r2SCAN predicts that Sc5RuAg4 (P4/mmm) has a formation energy per atom of -0.36 eV/atom.
r2SCAN gives W2Ir3Zn (P4/mmm) a formation energy per atom of -0.32 eV/atom.
r2SCAN+U gives ordered Ba0.5Sr0.5Fe2O4 (P-31m) a formation energy per atom of -2.17 eV/atom.
r2SCAN gives TbCo3Ga2 (P6/mmm) a formation energy per atom of -0.32 eV/atom.
r2SCAN gives Sn5F12 (P2_1/c) a formation energy per atom of -2.51 eV/atom.
r2SCAN+rVV10 gives Tl4SClF (P2_1/m) a formation energy per atom of -1.00 eV/atom.
r2SCAN predicts that La3Zn3Sn2 (Cmcm) has a formation energy per atom of -0.61 eV/atom.
r2SCAN gives Mg5Pd4Ga (P4/mmm) a formation energy per atom of -0.61 eV/atom.
r2SCAN predicts that LaNiIn3 (Pnma) has a formation energy per atom of -0.50 eV/atom.
r2SCAN+rVV10 predicts that calcium monoselenide (CaSe) (P6_3/mmc) has a formation energy per atom of -2.26 eV/atom. In experiments on CaSe (Fm-3m), the formation enthalpy is -368.4 kJ/mol.
r2SCAN+rVV10 predicts that BaCaCdSe3 (Cmcm) has a formation energy per atom of -1.79 eV/atom.
r2SCAN predicts that La5Ni2Au (I4/mcm) has a formation energy per atom of -0.36 eV/atom.